Simulation summary

non-crystalline InGaZnO4 formed by cooling at 3 kelvin per picosecond, O atom (bonded to 2 In and 2 Zn; 3.53 Å from the defect) at an O vacancy holding two H (charge +2; as one H on metal and a hydroxyl; the missing O was bonded to 1 In, 1 Ga and 1 Zn; nearest metals In at 2.0 Å, Ga at 2.0 Å, Zn at 2.5 Å, Zn at 2.9 Å and Ga at 2.9 Å) by DFT-r2SCAN (remark: not checked against measurements; a learned potential made the glass; without the cell's charged background, about 0.2 eV higher per unit of positive charge; with the core hole its sign may differ) -> O 1s XPS binding energy shift (initial-state approximation) referenced to the mean of all O sites in the defect-free film -0.41 eV, initial-state O 1s core-level shift (CLS) from the same atom's binding energy in the pristine structure 0.06 eV